According to r²SCAN on r²SCAN+rVV10 geometries, the reaction P=O + H2O → P(OH)-OH of one molecule with one P=O bond in P-doped silica glass (PSG, atomic P/Si = 1/8, Si32P4O74 supercell) (at one 1.46 Å bond picked as typical, with the attacked P bonded to 4 O, and the double bond's O to 1 P) (remark: not checked against measurements; the glass is a bond-switching model) has an energy of the molecule beside the bond before it reacts (relative to the free gas and the empty glass) of -0.42 eV.
At the rev-vdW-DF2 on r²SCAN+rVV10 geometries level, the reaction Si-O + H2O → Si-OH + H-O of one molecule with one Si-O bond in a-SiOCN (11 at.% H, Si40O40N18C10H14 supercell) (for one representative 1.62 Å Si–O bond, attacked Si coordinated by 3 O and 1 N, leaving O by 2 Si, Si–O–Si angle 120°) (remark: not checked against measurements; the glass is a bond-switching model) shows an energy of the molecule beside the bond before it reacts (relative to the free gas and the empty glass) of -0.57 eV.
At the PBE0-D3(BJ) on r²SCAN+rVV10 geometries level, the reaction Si-O + H2 → Si-H + H-O of one molecule with one Si-O bond in OSG (SiCOH) with two methyl groups per three Si atoms (modeled as Si27C18O45H54) (attack at the Si of one SiO3C1 unit, 1.64 Å bond picked for low saddle-point energy, leaving O shared by 2 Si with a bridging angle of 127°) (remark: not checked against measurements; the glass is a bond-switching model) shows an energy of the molecule beside the bond before it reacts (relative to the free gas and the empty glass) of 0.02 eV.
According to r²SCAN on r²SCAN+rVV10 geometries, the reaction Si-H + CH3OH → Si-OCH3 + H2 of one molecule with one Si-H bond in hydrogenated amorphous silicon nitride (SiN:H) with 20% H (modelled as Si44N62H26) (at one 1.49 Å bond picked for a low product, with the attacked Si bonded to 1 H and 3 N, and the leaving H to 1 Si) (remark: not checked against measurements; the glass is a bond-switching model) has an energy of the molecule beside the bond before it reacts (relative to the free gas and the empty glass) of -0.34 eV.
At the r²SCAN on r²SCAN+rVV10 geometries level, the reaction Si-Si + HF → Si-F + H-Si of one molecule with one Si-Si bond in amorphous SiOₓ with x = 1.5 (modelled as Si44O66) (at one 2.34 Å bond picked as typical, with the attacked Si bonded to 2 O and 2 Si, and the leaving Si to 4 Si at angles of 96°, 97° and 104° to the bond) (remark: not checked against measurements; the glass is a bond-switching model) shows an energy of the molecule beside the bond before it reacts (relative to the free gas and the empty glass) of 0.04 eV.
According to PBE0-D3(BJ) on r²SCAN+rVV10 geometries, the reaction Si-N + H2O → Si-OH + H-N of one molecule with one Si-N bond in silicon-rich amorphous SiN:H containing 13 at.% hydrogen (modeled as Si52N56H16) (scission of a representative 1.71 Å bond, with 4 N around the attacked silicon and 3 Si around the leaving nitrogen, whose other bonds lie 105° and 117° from it) (remark: not checked against measurements; the glass is a bond-switching model) has an energy of the molecule beside the bond before it reacts (relative to the free gas and the empty glass) of -0.48 eV.
According to rev-vdW-DF2 on r²SCAN+rVV10 geometries, the reaction Si-F + HF → Si-F + HF of one molecule with one Si-F bond in fluorine-doped silicate glass (SiOF) with 7 at% F (Si36F8O68 supercell) (at one typical bond of length 1.58 Å, where the Si under attack is bound to F at 1.58 Å and three O at 1.60, 1.61 and 1.61 Å, and the departing F to 1 Si) (remark: not checked against measurements; the glass is a bond-switching model) has an energy of the molecule beside the bond before it reacts (relative to the free gas and the empty glass) of -0.35 eV.
According to r²SCAN on r²SCAN+rVV10 geometries, the reaction Si-O + NH3 → Si-NH2 + H-O of one molecule with one Si-O bond in amorphous Al2SiO5 (at one 1.6 Å bond picked for a low product, with the attacked Si bonded to 4 O, and the leaving O to 1 Si and 1 Al at an angle of 156° to the bond) (remark: not checked against measurements; a learned potential made the glass; other bonds change too; the search is unsure in glasses with a metal) has an energy of the molecule beside the bond before it reacts (relative to the free gas and the empty glass) of -1.00 eV.